Simulation summary

According to r2SCAN meta-GGA, orthorhombic NbTaTi2HfC5 [No. 44] has a ΔEf of -0.89 eV/atom.
At the r2SCAN meta-GGA level, tetragonal Ba4NaO4 [No. 87] shows a ΔEf of -2.34 eV/atom.
At the r²SCAN+rVV10 level, trigonal Hg2Hf2B3 [No. 164] shows a ΔEf of -0.71 eV/atom.
According to r2SCAN meta-GGA, hexagonal Sr10O26P6 [No. 174] has a ΔEf of -3.08 eV/atom.